At the r²SCAN+rVV10 level, orthorhombic CaO₅V₂ (space group #59) shows a largest spin moment on one atom of 0.767 μB.

At the mTASK level, the monoclinic Li₃Ni₂O₆Sb (010) surface (space group #12) (4.5 Å slab) shows a largest spin moment on one atom of 1.688 μB.